DFT results

formula & space group & system & method & remark & highest optical phonon frequency at Γ [cm^-1] \\
\hline
monoclinic ruthenium tungsten oxide RuWO5 & #15 & - & DFT-PBEsol & without LO-TO splitting & 888 \\
Mn6Al2BC & R-3m & - & PET-OMat-S (machine-learned potential) & without LO-TO splitting & 765 \\
rhombohedral CeCuOP & #166 & - & MACE-MPA-0 (machine-learned potential) & without LO-TO splitting & 353 \\
hcp Cu & - & +4.5% biaxial strain in the (0001) plane, other dimensions held & MACE-MPA-0 (machine-learned potential) & without LO-TO splitting & 207 \\
MoS3SeW & - & nanosheet, -1% uniaxial strain in its plane, at right angles to a shortest lattice vector & DFT-r2SCAN & without LO-TO splitting & 445 \\
cubic intermetallic FeIrPdGa & #216 & - & DFT-PBEsol & without LO-TO splitting & 210 \\
trigonal intermetallic RuRhCo & #156 & - & PET-OMat-S (machine-learned potential) & without LO-TO splitting & 261 \\
orthorhombic IrPTe & #31 & - & DFT-PBEsol & without LO-TO splitting & 415 \\
Co2CuAl & P4/mmm & - & DFT-r2SCAN & doubtful: it relaxed to a cell whose proportions differ from the given one's by over 8%; without LO-TO splitting & 338 \\
triclinic C12H24N2Se2 & #2 & - & rVV10 & without LO-TO splitting & 3170 \\
tetragonal intermetallic V3Nb2Al & #123 & - & DFT-HSE06 & without LO-TO splitting & 332 \\
NbWMoSe6 & P3m1 & - & GFN1-xTB (tight binding) & doubtful: it relaxed to a cell whose proportions differ from the given one's by over 8%; without LO-TO splitting & 298 \\
trigonal manganese oxide Mn6O & #162 & - & PET-OMat-S (machine-learned potential) & doubtful: it relaxed to a cell whose proportions differ from the given one's by over 8%; without LO-TO splitting & 302 \\
tetragonal intermetallic MgPtAu6 & #139 & - & EAM (force field) & without LO-TO splitting & 331 \\
orthorhombic intermetallic Mn2Fe3Pt2Co & #25 & - & DFT-r2SCAN & doubtful: it relaxed to a cell whose proportions differ from the given one's by over 8%; without LO-TO splitting & 309 \\
rhombohedral intermetallic PdAgSn6 & #148 & - & DFT-PBEsol & without LO-TO splitting & 188 \\
rhombohedral As2In5N3 & #160 & - & MACE-MPA-0 (machine-learned potential) & without LO-TO splitting & 522 \\
monoclinic intermetallic Co6Ru & #12 & - & MACE-MPA-0 (machine-learned potential) & without LO-TO splitting & 215 \\
AgZn5Ga4 & R-3m & - & SevenNet-l3i5 (machine-learned potential) & without LO-TO splitting & 168 \\
tetragonal lead cadmium tin sulfide PbCdSn2S4 & #139 & - & SevenNet-0 (machine-learned potential) & without LO-TO splitting & 226 \\
C3H9IPb & P21/m & - & rVV10 & without LO-TO splitting & 3110 \\
orthorhombic AlAs2Ga2P & #44 & -3% biaxial strain in the (010) plane, other dimensions held & DFT-PBEsol & without LO-TO splitting & 450 \\
tetragonal intermetallic Ag2AuAl & #123 & - & DFT-PBEsol & without LO-TO splitting & 252 \\
monoclinic copper bismuth sulfide CuBi2S4 & #12 & - & MACE-MPA-0 (machine-learned potential) & without LO-TO splitting & 304 \\